When substitutional As on the N site (AsN) in ordered Ti₂Sn₀.₅Si₀.₅N in P6̄m2 (1 in 8) is calculated with hybrid DFT (HSE06), the DOS within ~0.4 eV of E_F is 0.455 states/eV per atom.
We ran DFT (LDA) on substitutional Sb on the Se site (SbSe) in 2H-TaSe₂ (1 in 16) (remark: doubtful: it includes the strain energy of another functional's geometry) and found that its substitution energy E_sub is 2.05 eV.
When a neutral As-site vacancy (VAs) (site 5 of 5) in Ga₄In₂PAs₅ in Cm (36-atom cell) is calculated with DFT (PBEsol) (remark: doubtful), the total spin magnetic moment of the cell is 0.444 μ_B and the largest on-site spin moment is 0.035 μ_B.
We ran DFT (PBEsol) on the (1 1 0) face of AgNi₂Si in P4/mmm (5.8 Å film) and found that its surface formation energy is 1.56 J m-2.
We ran mBEEF on a neutral Se-on-Te antisite in Hf3S3Se2Te in P3m1 (36-atom cell, from the pure elements) (remark: doubtful: it includes the strain energy of another functional's geometry) and found that its energy of formation is -0.87 eV.
We ran DFT (PBEsol) on SnMn₂F₆ in P3̄1m and found that its C44 is 28.32 GPa, its largest on-site spin moment is 4.338 μ_B, its isotropic Poisson ratio (VRH) is 0.367, its isotropic aggregate V_P is 4.697 km/s, its polycrystalline shear wave velocity is 2.155 km/s and its Debye temperature Θ_D from the average sound velocity is 294.0 K.
We ran PBEsol+U on ZnCu₂Cl₄ in I4̄2m and found that its hole conductivity effective mass (directional harmonic mean) is 1.518 m_e.
When a neutral Ge vacancy in Rb2GeCl4Br2 in I4/mmm (36-atom cell, from the pure elements) is calculated with DFT (PBEsol), the energy of formation is 6.63 eV.